Calculated properties

Ta5Re3 in P4/mmm; DFT (PBEsol) (remark: without LO-TO splitting); highest phonon wavenumber at q = 0 (without LO–TO splitting) 212 cm⁻¹